Simulation summary

At the r2SCAN+rVV10 level, Im-3m Ta(110) on Fm-3m CoSi2(110), fit 2 shows an ideal work of separation of 4.72 J/m2, a minimum distance across the interface d$_{min}$ of 2.39 Å and an interfacial contact potential of -0.0229 eV.

According to r2SCAN+rVV10 with HSE06 band edges, the CsF(110)/RbO(001) heterojunction has a VBO (CsF relative to RbO) of -4.02 eV and a CBO (CsF relative to RbO) of -0.169 eV.